DFT results

When KCuAl2Cl8 (R-3) is calculated with r2SCAN+rVV10, the distance between the nearest aluminum and chlorine atoms is 2.14 Å, the distance between the nearest copper and chlorine atoms is 2.53 Å and the distance between the nearest potassium and chlorine atoms is 3.55 Å.

We ran r2SCAN on monoclinic RbCrPuO6 (P21) and found that its distance between the nearest chromium and oxygen atoms is 1.63 Å, its distance between the nearest plutonium and oxygen atoms is 1.78 Å and its distance between the nearest rubidium and oxygen atoms is 2.78 Å.

When trigonal Ba3Mn2WO9 (P-3m1) is calculated with r2SCAN+U, the distance between the nearest tungsten and oxygen atoms is 1.93 Å, the distance between the nearest manganese and oxygen atoms is 1.97 Å and the distance between the nearest barium and oxygen atoms is 2.81 Å.

We ran r2SCAN on Rb8Au5Br (I-4) and found that its distance between the nearest rubidium and gold atoms is 3.47 Å and its distance between the nearest rubidium and bromine atoms is 3.49 Å.